DFT results

## TaN (P-6m2), WC-type structure, in tension along [2-1-13], other stresses relaxed
r2SCAN meta-GGA results
remark: past the first instability in r2SCAN
length of the most stretched Ta–N bond at 15% tensile strain: 2.523 Å
length of the most stretched Ta–N bond at 17.5% tensile strain: 2.575 Å
length of the most stretched Ta–N bond at 20% tensile strain: 2.627 Å
length of the most stretched Ta–N bond at 22.5% tensile strain: 2.680 Å